Calculated properties

At the DFT (LDA) level, LiNbOsPb (F-43m) shows a B_0 of 176 GPa. According to optB88-vdW, SrMoF6 (R-3) has a density of states N(E) averaged over approximately E_F ± 0.2 eV of 0.965 states/eV per atom, a spin polarization near the Fermi level of 100 % and a largest local spin magnetic moment μ_spin of 1.710 μB.